According to DFT (r2SCAN), YRe$_2$SiC (space group Cmcm) has a theoretical density of 10.74 g cm⁻³, a formation energy with respect to competing phases of -29 meV/atom, a crystal binding energy relative to isolated atoms of 6.84 eV/atom and an electronic DOS g(E$_F$) of 0.43 per eV per atom. At the DFT (r2SCAN) level, RbNa$_3$Mg$_4$F$_{12}$ (space group Cmcm) shows an E$_f$ of -3.49 eV/atom. At the the Bethe-Salpeter equation (on r2SCAN's bands) level, SnP$_2$S$_7$ (space group C2) shows a BSE binding energy of the lowest singlet exciton of 0.578 eV and an exciton singlet–triplet splitting of 127.5 meV. At the hybrid DFT (HSE06) level, LiSi5 (space group P-3m1) shows a calculated smallest direct gap of 1.83 eV. According to an independent-particle absorption spectrum (r2SCAN+D4, shifted to HSE06's gap), POBr$_9$ (space group P-1) (remark: by direct transitions alone, 0.68 eV above the indirect gap) has an E(α = 1 μm⁻¹) of 3.30 eV. As measured, TeO2 (P41212) has a refractive index of 2.27 (at 633 nm). As measured, TeO2 (tellurite, Pbca) has a size of the birefringence of 0.35 (single crystal, at 671 nm). At the r2SCAN, of the electrons alone, at long wavelengths level, TeO2 (space group Pnma) shows a linear birefringence of 0.588 and a refraction index of 2.290. At the r2SCAN+rVV10 level, Sb$_3$AsO$_6$ (space group P-1) (window: 120 400) shows a phonon frequency ω of the strongest Raman-active mode with 120 < ω < 400 cm⁻¹ of 283 cm-1, a Raman efficiency of the most intense line between 120 and 400 cm⁻¹ of 783.2 10⁻⁹ per cm and steradian, a total Raman scattering efficiency in the 120–400 cm⁻¹ range (excluding LO modes) of 1529.8 10⁻⁹ per cm and steradian, a peak area of the strongest Raman mode in the 120–400 cm⁻¹ region normalized to the area of the entire spectrum of 28 % and a highest zone-centre vibrational wavenumber excluding the longitudinal-optical (LO) shift of 815 cm-1. According to hybrid DFT (HSE06), Zr$_2$N$_2$Se (space group P6$_3$/mmc) has a calculated bandgap energy of 1.15 eV. At the r2SCAN, from the optical spectrum level, CaNiCd$_2$ (space group Cmcm) shows a plasma frequency ω$_p$ of the free electrons of 4.72 eV. According to r2SCAN, for the best-conducting or the mean polarisation, Ba2Pd4Sb2Te (space group P-3m1) (remark: above a zero of ε1 at 2.32 eV that is too damped to count) has an energy of the first plasmon for the polarisation of highest conductivity or averaged over polarisations of 10.76 eV. According to DFT (r2SCAN), NaB$_2$P$_2$ (space group P-3m1) has an E$_f$ of -0.26 eV/atom. According to a learned potential, quasi-harmonic to first order, on a structure that the potential relaxed and DFT didn't, Ce$_4$Rh$_3$ (space group I-43d) has an average linear thermal expansion coefficient at 300 K (machine-learning potential) of 9.2 ×10⁻⁶ K⁻¹, a mean linear thermal expansion coefficient from 300 to 1000 K predicted by a machine-learning potential of 9.3 ×10⁻⁶ K⁻¹, a Grüneisen parameter γ at 300 K (MLIP) of 1.14, a thermal pressure coefficient αK_T at 300 K (MLIP) of 1.92 MPa/K, a lattice thermal expansion coefficient (1/a)(da/dT) at 300 K with an ML potential of 9.2 ×10⁻⁶ K⁻¹ and a MLIP-predicted axial thermal expansion coefficient α$_b$ at 300 K of 9.2 ×10⁻⁶ K⁻¹.